{"formula": "In-Ga-O in the amorphous phase (In:Ga at. ratio 1:1)", "case": "In atom (bonded to 5 O; to 6 O without the defect; 3.91 Å from the defect) at interstitial H (charge +1; as a hydroxyl; nearest metals In at 2.5 Å, In at 2.6 Å, In at 2.7 Å, Ga at 2.8 Å and Ga at 2.8 Å)", "xc": "r²SCAN", "remark": "not checked against measurements; a learned potential made the glass; includes a lasting rearrangement of the glass; without the cell's charged background, about 0.2 eV higher per unit of positive charge; with the core hole its sign may differ", "initial-state contribution to the In 1s binding energy shift from the average over In atoms in the defect-free film [eV]": 0.36, "In 1s binding energy shift in the initial-state approximation, relative to the same atom without the defect [eV]": 0.20}
{"formula": "Mg substituting for Al paired with an N vacancy at the 180° domain wall on (11-20) in wurtzite AlN", "case": "armchair polarity inversion boundary, defect pair with q = +2 at (0.333, 0.667, 0) and (-0.333, 0.333, 0) in nonpolar parent coordinates, areal pair density 1/(107 Å²), migrating boundary held planar", "xc": "PBEsol on r2SCAN+rVV10 geometries", "remark": "not checked against measurements; uncorrected for its images' field, which can attract the wall", "highest overall energy barrier for domain-wall motion past the defect in the easier direction [eV]": 2.196, "Ea for domain-wall motion past the defect (overall, hard direction) [eV]": 2.382}
{"formula": "Co50Ta50 (amorphous)", "case": "liquid-quenched, initial magnetic moments all aligned", "xc": "r2SCAN on PBEsol geometries", "remark": "this functional tends to overestimate metals' moments; a learned potential made the glass", "DOS at the Fermi level [states/(eV atom)]": 0.83}
{"formula": "gas-phase ligand exchange between WH(O)2Cl and AlH3 to form WH2(O)2 and AlH2Cl", "xc": "PBE0-D3(BJ)//ωB97X-D3(BJ)", "remark": "not checked against measurements", "298 K enthalpy of the transition structure for elementary step 2 of 2 on the singlet PES relative to infinitely separated reactants [kJ/mol]": -125.2}
{"formula": "the third intermediate in the aqueous oxidation of the Zn-S bond of Zn(OH)(H2O)2-SH (a cluster model of ZnS) by Br2", "case": "3 further explicit waters, etchant at 1 mol/L, multistep oxidation; at this point: with the bond whole and a new group other than water on the metal after the oxidant has split", "xc": "ωB97M-V/SMD//B3LYP-D4", "WBI of the Zn–S bond to the leaving group": 0.31, "IAO net charge q(Zn) of the central atom [e]": 1.43, "IAO partial charge of the leaving sulfur atom [e]": -0.61, "WBI of the newly formed Zn–Br bond": 0.25}
{"formula": "ferroelectric orthorhombic HfO2", "case": "vacancy-mediated sulfur diffusion on the oxygen sublattice, path: the lowest for long-range travel along one line, charge 0", "xc": "HSE06", "remark": "a rival form or path lies close; not checked against measurements", "lowest principal component of the activation elastic dipole tensor, transition state minus the orientation average of the ground state (positive if the crystal expands) [eV]": 4.5, "intermediate principal value of the saddle-point elastic dipole tensor relative to the orientation-averaged ground state (positive = expansive) [eV]": 19.4, "maximum eigenvalue of the elastic dipole difference P_saddle − ⟨Pgs⟩, with ⟨ ⟩ the average over orientations (positive = expansive) [eV]": 26.1}
{"formula": "fluorinated wurtzite ZnO(10-10) (F coverage 11.9 nm⁻²)", "case": "Si atom (bonded to 2 N and 2 C) of intact adsorbed SiMe2(NMe2)2, surface coverage 0.75 nm⁻²", "xc": "HSE06 ΔSCF on r2SCAN+rVV10 geometries", "remark": "not checked against measurements; the surface is metastable, as it has a lower form; a bond of the surface opens", "ΔBE(Si 2p3/2) relative to Si bound to 2 N and 2 C in BDMADMS vapor [eV]": 1.86}
{"formula": "near-interface C_O plus H in an a-SiO2/a-InGaZnO4 stack", "case": "6.4 angstroms inside the InGaZnO4 (amorphous) from interface 2", "xc": "r²SCAN", "remark": "one site in one model; shallow levels aren't counted; includes a wider rearrangement of the stack; its depth differs with its charge", "preferred charge state for a Fermi level at the valence band top of amorphous InGaZnO4 [e]": 7, "equilibrium defect charge in the n-type limit, EF = EC of amorphous InGaZnO4 [e]": 5}
{"formula": "gas-phase reaction NbF2I3 + HI → NbFI4 + HF", "xc": "transition-state theory with Eckart tunneling on ωB97M-V//ωB97X-D3(BJ)", "remark": "this method missed its lab check on rates", "decadic logarithm of the fraction of reactive collisions in the infinite-pressure limit at 100 °C": -13.0, "decadic logarithm of the fraction of reactive collisions in the infinite-pressure limit at 200 °C": -11.1, "decadic logarithm of the fraction of reactive collisions in the infinite-pressure limit at 300 °C": -9.9, "decadic logarithm of the fraction of reactive collisions in the infinite-pressure limit at 400 °C": -9.0}
{"formula": "substrate-free Hf0.5Zr0.5O2 film 6 cation layers thick, cut parallel to the (110) plane of the tetragonal P42/nmc crystal", "case": "indexed using lattice parameters 3.6, 3.6 and 5.2 Å, Hf planes alternating with Zr planes, 1 O-to-NH exchange(s) per 26 Å² on each of the two surfaces", "xc": "r2SCAN+rVV10", "remark": "not checked against measurements; the bare film is only metastable; it may have no barrier to the lower form; sensitive to the arrangement of H; only metastable", "ionization energy shift with respect to the bare film (referenced to the bulk band edge, average of both faces) [eV]": -1.15}
{"formula": "hexagonal La2O3", "sg": "P-3m1", "case": "N on O's site next to Sr on La's site, charge +3, spin 1/2, on the O site with 4 La at a mean 2.39 Å, about C1 symmetry, nucleus: O with 3 La at 2.36 to 2.40 Å and 1 Sr at 2.42 Å, 3.18 Å from the atom with the most spin", "xc": "r2SCAN on HSE06 geometries", "remark": "in a test radical the isotropic part was over 25% off the all-electron value", "¹⁷O A_iso [MHz]": -1.58, "¹⁷O anisotropic HFCC A_aniso (A∥ = A_iso + 2A_aniso) [MHz]": -1.18}
{"formula": "elementary step Ru(C6H6)(CHD)* → Ru(C6H6)* + CHD* over Ru(10-15)", "case": "chd: 1,3-cyclohexadiene", "xc": "RPBE//rev-vdW-DF2", "remark": "an adsorbate's ring lies on the surface, and has nearly left its metal; the barrier may be too low, as DFT didn't follow the whole path; DFT didn't follow the whole path", "activation barrier relative to the adsorbed reactant [eV]": 0.39}
{"formula": "elementary step SiH4* → SiH3* + H* on Cl-covered Rh(211) with 5.6 preadsorbed Cl atoms per nm²", "case": "1.07 nm² of surface per periodic cell", "xc": "harmonic transition-state theory on r2SCAN+rVV10//rev-vdW-DF2", "remark": "the same calculation in rev-vdW-DF2 missed its lab check on clean surfaces' barriers; an adsorbed state may be short-lived; no saddle, as the path falls straight to the products; the slab's lower magnetic state isn't used", "base-10 logarithm of the per-site reverse rate constant in s⁻¹ at 300 °C and unit coverages": -11.4}
{"formula": "gas-phase abstraction Ti(N(CH3)2)3Cp + OH → Ti(CH3NCH2)(N(CH3)2)2Cp + H2O", "xc": "ωB97X-D3(BJ)", "d(C-H) for the reacting bond of reactant 1 [Å]": 1.11, "Mayer bond order of the reacting C-H bond in the first reactant": 0.95, "q_Hirshfeld(Ti) in the first reactant [e]": 0.44, "Hirshfeld partial charge on C at the reaction center of the first reactant [e]": -0.07}
{"formula": "H-terminated diamond(111) surface, one H atom per outermost C atom", "case": "Mo atom (in ClMoO2; bonded to 2 O and Cl, and to C of the surface) of the adsorbed product of the step C-H* + MoO2Cl2 → C-MoO2Cl* + HCl, surface coverage 1.14 nm⁻²", "xc": "r2SCAN+rVV10", "remark": "the product may have lower forms", "interatomic distance between bonded Mo and O atoms [Å]": 1.68, "interatomic distance between bonded Mo and Cl atoms [Å]": 2.29, "Mo(adsorbate)-C(surface) bond distance [Å]": 2.25, "perpendicular height above the outermost heavy atom of the adsorbate-free substrate [Å]": 2.3}
{"formula": "bare Si0.5Ge0.5(100), with buckled dimers (p(2×2))", "case": "Si atom (in SiH3; bonded to 3 H, and to Ge of the surface) of reacted Si2H6 (split into SiH3 (on Si) and SiH3 (on Ge)), coverage 0.82 per nm²", "xc": "PBEsol ΔSCF on r2SCAN+rVV10 geometries", "remark": "not checked against measurements; one random arrangement of the alloy; other products may be lower", "ΔBE(Si 2p3/2) vs. Si bonded to 3 H and Si in Si2H6(g) [eV]": -1.58}
{"formula": "the reaction SiHCl3* → SiHCl2* + Cl* on Co/Si-terminated CoSi(100) precovered with 4.3 PF3 per nm²", "case": "1.17 nm² cell", "xc": "harmonic transition-state theory on RPBE//rev-vdW-DF2", "remark": "the saddle has no imaginary mode on a rigid slab; an earlier saddle may be higher", "base-10 logarithm of the per-site reverse rate constant in s⁻¹ at 300 °C and unit coverages": -6.4, "log₁₀ of the reaction probability per gas-surface collision at 300 °C, without blocking by the layer": -31.6}
{"formula": "In-Ga-O in the amorphous phase (In:Ga at. ratio 2:1)", "case": "In atom (bonded to 5 O; 3.81 Å from the defect) at interstitial H (charge +1; as a hydroxyl; nearest metals In at 2.6 Å, Ga at 2.6 Å, In at 2.7 Å, In at 2.8 Å and In at 3.5 Å)", "xc": "HSE06 on r2SCAN geometries", "remark": "such values missed their lab check, which had only other elements; a learned potential made the glass", "C_Q (e²qQ/h) of ¹¹⁵In [MHz]": -354}
{"formula": "reaction Hf(cyclo[C(CH2)CHCHCHCH])(MeCp)* → Hf(MeCp)* + cyclo[C(CH2)CHCHCHCH]* on Si-terminated HfSi(210) (axes b < c < a)", "xc": "harmonic transition-state theory on optB88-vdW//rev-vdW-DF2", "remark": "the same calculation in rev-vdW-DF2 missed its lab check on barriers", "base-10 logarithm of the per-site reverse rate constant in s⁻¹ at 300 °C and unit coverages": 9.1}
{"formula": "breaking of the Si-Si bond in SiF3-SiH2PH2 by HF2⁻ in water (P-doped silicon modelled as a cluster)", "case": "3 additional explicit water molecules, 1 M etchant, associative mechanism", "xc": "LC-ωPBE-D3(BJ)/SMD//B3LYP-D4", "remark": "this method missed its lab check", "ΔG of the first intermediate (adduct) vs. separated reactants at 25 °C [kJ/mol]": -14.0, "ΔG‡ of TS2 (Si–F bond making with H transfer, 25 °C) measured from the separated reactants [kJ/mol]": 10.2, "ΔG(separated reactants → adduct Int2) at 25 °C [kJ/mol]": -1.0, "ΔG_rel(TS3) vs. separated reactants, Si-Si dissociation, 25 °C [kJ/mol]": 60.3, "G_rel of intermediate 3 (bond cleaved, new substituent on the central atom, 25 °C, zero at isolated reactants) [kJ/mol]": 42.8, "ΔG of the product complex vs. separated reactants (25 °C) [kJ/mol]": -135.2}
{"formula": "reaction cyclo[C(CH3)(SiCl3)CHCHCHCH]* → (MeCp)* + SiCl3* on Sc/Si-terminated ScSi(010) (axes c < a < b)", "xc": "harmonic transition-state theory on r2SCAN+rVV10//rev-vdW-DF2", "remark": "the same calculation in rev-vdW-DF2 missed its lab check on barriers; the path may rise further; the barrier may be far too high, as the path may not begin at the reactant's lowest pose; only an estimate, as no saddle converged", "decadic logarithm of the forward rate coefficient in s⁻¹ at 200 °C": 9.9, "decadic logarithm of the forward rate coefficient in s⁻¹ at 300 °C": 10.4, "decadic logarithm of the forward rate coefficient in s⁻¹ at 400 °C": 10.8, "base-10 logarithm of the per-site reverse rate constant in s⁻¹ at 300 °C and unit coverages": -16.6, "log10 of the reaction probability per gas-surface collision at 300 °C": 0.0}
{"formula": "amorphous multicomponent oxide with In, Ga and Zn cations in a mole ratio of 4:1:1", "case": "O atom (bonded to 3 In and 1 Ga; 3.12 Å from the defect) at an O vacancy holding one H (charge +1; as H on metal; the missing O was bonded to 3 In; nearest metals In at 2.1 Å, In at 2.3 Å, In at 2.5 Å, In at 3.1 Å and In at 3.2 Å)", "xc": "LAK on r2SCAN geometries", "remark": "such values missed their lab check; a learned potential made the glass; the sign means little, as η is near 1", "¹⁷O QCC (C_Q) [MHz]": -1.84}
{"formula": "amorphous Ga2O3 (a-Ga2O3)", "case": "O atom (bonded to 3 Ga; 3.37 Å from the defect) at interstitial H (charge -1; as a hydroxyl; nearest metals Ga at 2.5 Å, Ga at 2.5 Å, Ga at 2.8 Å, Ga at 2.9 Å and Ga at 3.1 Å)", "xc": "r²SCAN", "remark": "such values missed their lab check; a learned potential made the glass; metals trap two of the electrons", "¹⁷O QCC (C_Q) [MHz]": 4.83, "EFG tensor asymmetry": 0.45}
{"formula": "cubic In2O3", "case": "molybdenum atom occupying an indium lattice site paired with an oxygen self-interstitial, charge 0, C1 symmetry, atom: the defect's O, with 1 Mo, 2 In and 4 O as neighbours", "xc": "r²SCAN", "Einstein frequency along the stiffest axis (all other atoms fixed) [1/cm]": 711, "second-highest vibrational wavenumber from the single-atom partial Hessian (all other atoms frozen) [1/cm]": 517, "Einstein-oscillator wavenumber ν̃_E for one atom vibrating along its axis of smallest force constant in an otherwise rigid lattice [1/cm]": 268}